{"compound": "NiRhPd", "space_group": "Pmm2", "method": "r²SCAN", "nearest neighbours (Ni–Rh) [Å]": 2.47, "nearest neighbours (Ni–Pd) [Å]": 2.51, "nearest neighbours (Pd–Pd) [Å]": 2.68}
{"compound": "URuB4", "space_group": "Cmmm", "method": "r²SCAN", "nearest neighbours (B–B) [Å]": 1.73, "nearest neighbours (Ru–B) [Å]": 2.25, "nearest neighbours (U–B) [Å]": 2.64}
{"compound": "NaRu2(P2O7)2", "space_group": "P-1", "method": "r²SCAN", "nearest neighbours (P–O) [Å]": 1.50, "nearest neighbours (Ru–O) [Å]": 1.96, "nearest neighbours (Na–O) [Å]": 2.32}
{"compound": "MoRuRhIr", "space_group": "Pmmm", "method": "r²SCAN", "nearest neighbours (Mo–Ru) [Å]": 2.70, "nearest neighbours (Rh–Ir) [Å]": 2.70}
{"compound": "Au4Zn5", "space_group": "C2/m", "method": "r²SCAN", "nearest neighbours (Au–Zn) [Å]": 2.62}
{"compound": "Cr2Pd5Pt5", "space_group": "C2/m", "method": "r²SCAN", "nearest neighbours (Cr–Pt) [Å]": 2.71, "nearest neighbours (Cr–Pd) [Å]": 2.72, "nearest neighbours (Pd–Pt) [Å]": 2.72, "nearest neighbours (Pt–Pt) [Å]": 2.72}
{"compound": "BaCaSb4", "space_group": "Pm", "method": "r2SCAN+rVV10", "nearest neighbours (Sb–Sb) [Å]": 2.90, "nearest neighbours (Ca–Sb) [Å]": 3.30, "nearest neighbours (Ba–Sb) [Å]": 3.50}
{"compound": "CaPd2F8", "space_group": "C2/m", "method": "r²SCAN", "nearest neighbours (Pd–F) [Å]": 1.92, "nearest neighbours (Ca–F) [Å]": 2.23}
{"compound": "FrH2Cl", "space_group": "Pmmn", "method": "r2SCAN+rVV10", "nearest neighbours (H–H) [Å]": 0.75, "nearest neighbours (H–Cl) [Å]": 2.85, "nearest neighbours (Fr–H) [Å]": 3.17}
{"compound": "ordered Hg0.5Cd0.5Cl2", "space_group": "C2/m", "method": "r2SCAN+rVV10", "nearest neighbours (Cd–Cl) [Å]": 2.64, "nearest neighbours (Hg–Cl) [Å]": 2.68}
{"compound": "Na3Ca2NpS6", "space_group": "C2/m", "method": "r²SCAN", "nearest neighbours (Np–S) [Å]": 2.62, "nearest neighbours (Ca–S) [Å]": 2.82, "nearest neighbours (Na–S) [Å]": 2.86}
{"compound": "ScZrIn", "space_group": "P6_3/mmc", "method": "r²SCAN", "nearest neighbours (Sc–In) [Å]": 2.90, "nearest neighbours (Zr–Zr) [Å]": 3.11}
{"compound": "CsBe2(HPO4)(PO4)", "space_group": "P-1", "method": "r²SCAN", "nearest neighbours (H–O) [Å]": 0.99, "nearest neighbours (P–O) [Å]": 1.50, "nearest neighbours (Be–O) [Å]": 1.57, "nearest neighbours (Cs–O) [Å]": 3.05}
{"compound": "FeNiAu2", "space_group": "P4mm", "method": "r²SCAN", "nearest neighbours (Fe–Ni) [Å]": 2.41, "nearest neighbours (Ni–Au) [Å]": 2.68, "nearest neighbours (Fe–Au) [Å]": 2.73}
{"compound": "PrZn3", "space_group": "Pnma", "method": "r²SCAN", "nearest neighbours (Zn–Zn) [Å]": 2.53, "nearest neighbours (Pr–Zn) [Å]": 3.07}
{"compound": "CuNiSe3", "space_group": "C2/m", "method": "r²SCAN", "nearest neighbours (Cu–Se) [Å]": 2.34, "nearest neighbours (Ni–Se) [Å]": 2.37}